Task: estimate the r2SCAN+D4 result for Hg3I2 [Fdd2].
Answer: cell volume per atom 37.7 Å³/atom

Q: What does r2SCAN give for RuNb4Ta4 [I4/mmm]?
A: The r2SCAN square-wire resistivity ρ (w = 8 nm, T = 300 K) is 21.9 micro-ohm cm.